First-principles data

When Hf2MoAu (P4/mmm) is calculated with r2SCAN, the wavelength of the reflectance dip is 580 nm and the R at the reflectance dip is 46 %. When BaPt2ZnIn (I-4m2, tetragonal) is calculated with r2SCAN, the wavelength of the reflectance dip is 550 nm and the R at the reflectance dip is 43 %. When Mg4AgIn2 (Cmmm, orthorhombic) is calculated with r2SCAN, the wavelength of the reflectance dip is 740 nm and the R at the reflectance dip is 70 %. We ran r2SCAN on HfAgIn (Cmcm, orthorhombic) and found that its wavelength of the reflectance dip is 720 nm and its R at the reflectance dip is 52 %. We ran r2SCAN on ScPtCu2 (Pmmn) and found that its wavelength of the reflectance dip is 690 nm and its R at the reflectance dip is 43 %. When KTh2Se6 (Immm, orthorhombic) is calculated with r²SCAN+rVV10, the wavelength of the reflectance dip is 440 nm and the R at the reflectance dip is 23 %. When LaMg3Zn2 (C2/m) is calculated with r2SCAN, the wavelength of the reflectance dip is 420 nm and the R at the reflectance dip is 56 %. We ran r2SCAN on LaNiZn2Ga (Imm2, orthorhombic) and found that its wavelength of the reflectance dip is 530 nm and its R at the reflectance dip is 50 %. When bcc Cr is calculated with r2SCAN, the wavelength of the reflectance dip is 470 nm and the R at the reflectance dip is 49 %. When GaSn4Te5 (Immm, orthorhombic) is calculated with r²SCAN+rVV10, the wavelength of the reflectance dip is 490 nm and the R at the reflectance dip is 63 %. We ran r2SCAN on CaCu4Sb2 (R-3m, rhombohedral) and found that its wavelength of the reflectance dip is 470 nm and its R at the reflectance dip is 45 %. When Sc4RhPd2In (R-3m, rhombohedral) is calculated with r2SCAN, the wavelength of the reflectance dip is 440 nm and the R at the reflectance dip is 33 %. We ran r²SCAN+rVV10 on KBaAg2Te4 (I4mm, tetragonal) and found that its wavelength of the reflectance dip is 550 nm and its R at the reflectance dip is 13 %. When Ba2MgGa3Ge4 (P-4m2, tetragonal) is calculated with r2SCAN, the wavelength of the reflectance dip is 700 nm and the R at the reflectance dip is 49 %. We ran r2SCAN on Sc2PtZn2 (Cmmm, orthorhombic) and found that its wavelength of the reflectance dip is 410 nm and its R at the reflectance dip is 35 %. When WRhPt (Imm2, orthorhombic) is calculated with r2SCAN, the wavelength of the reflectance dip is 670 nm and the R at the reflectance dip is 59 %.